According to r²SCAN, VMnPd4 in Pmmm has a logarithmic derivative of the magnetic moment with respect to volume of 0.94 and a modulus of hydrostatic compression of 161 GPa.